{"formula": "KGaCl3", "sg": "P21/c", "xc": "r2SCAN+rVV10", "mean Bader basin volume (K) [Å³]": 21.7, "mean Bader basin volume (Ga) [Å³]": 14.8, "mean Bader basin volume (Cl) [Å³]": 35.1}
{"formula": "Ta6GaSb", "sg": "Pm-3", "xc": "DFT (r2SCAN)", "mean Bader basin volume (Ta) [Å³]": 17.2, "mean Bader basin volume (Ga) [Å³]": 17.1, "mean Bader basin volume (Sb) [Å³]": 21.9}
{"formula": "Ba2Rh2Ga", "sg": "R-3m", "xc": "r2SCAN+rVV10", "mean Bader basin volume (Ba) [Å³]": 46.0, "mean Bader basin volume (Rh) [Å³]": 22.8, "mean Bader basin volume (Ga) [Å³]": 17.8}
{"formula": "Nb3Co5B2", "sg": "P4/mbm", "xc": "DFT (r2SCAN)", "mean Bader basin volume (Nb) [Å³]": 13.2, "mean Bader basin volume (Co) [Å³]": 11.9, "mean Bader basin volume (B) [Å³]": 8.3}